Simulation summary

When Fm-3m SrO(100) on Pnma SrCO3(101) is calculated with r2SCAN+rVV10 with HSE06 band edges, the VBO (SrO relative to SrCO3) is 1.53 eV and the CBO (SrO relative to SrCO3) is -0.102 eV.